MgBe2Cl6 in P-4n2 / PBE / crystal density: 1.75 g/cm3 / cohesive energy: 3.53 eV/atom
orthorhombic CsKFe2O4 in C222_1 / r2SCAN / cell volume per atom: 17 Å3/atom
CsThCl3F2 in Pnma / r²SCAN+rVV10 / crystal density: 4.56 g/cm3 / ΔE vs. competing phases: 129 meV atom⁻¹ / cohesive energy: 4.94 eV/atom
monoclinic CrVI3Cl in C2/c / r²SCAN+U+rVV10 / net spin moment: 0.0 μ_B/atom
LiAg5I6 in P3m1 / r²SCAN+rVV10 / net spin moment: 0.0 μ_B/atom
NiP2O6 in C2 / PBE / net spin moment: 0.0 μ_B/atom
rhombohedral FeF3 / HSE06 / theoretical E_g (direct): 5.46 eV
hexagonal MnPtGa in P6_3/mmc / r2SCAN / ΔE_f: -0.7 eV/atom
cubic Ti3Mo in Fm-3m / PBE / cell volume per atom: 17 Å3/atom
orthorhombic TlHgSbTe3 in Cmcm / r²SCAN+rVV10 / bulk modulus B: 31 GPa
tetragonal Ni2MnAl in I4/mmm / r2SCAN / cell volume per atom: 12 Å3/atom
Cd2ZnAsI3 in Amm2 / r2SCAN / crystal density: 5.05 g/cm3 / ΔE vs. competing phases: 3 meV atom⁻¹ / cohesive energy: 2.01 eV/atom